First-principles data

Calculations on MoNi3 (R-3m) with r²SCAN yield a lowest q = 0 optical phonon frequency ν_opt (minus sign if imaginary) of 96.79 cm^-1.
With rev-vdW-DF2, we obtain for STeTl (P1, #1) a lowest q = 0 optical phonon frequency ν_opt (minus sign if imaginary) of 32.16 cm^-1.
Calculations on MoNbW4 (C2/m, #12) with HSE06 yield a lowest q = 0 optical phonon frequency ν_opt (minus sign if imaginary) of 155.8 cm^-1.
With PBEsol, we obtain for Al4Nb (R-3m, #166) a lowest q = 0 optical phonon frequency ν_opt (minus sign if imaginary) of 89.05 cm^-1, a phonon-limited basal-plane resistivity at room temperature of 13.27 uOhm cm, a phonon-limited electrical resistivity ρ_c at room temperature of 23.60 uOhm cm, an electron-phonon coupling strength λ of 0.659 and an electronic mean free path ℓ at room temperature of 6.293 nm.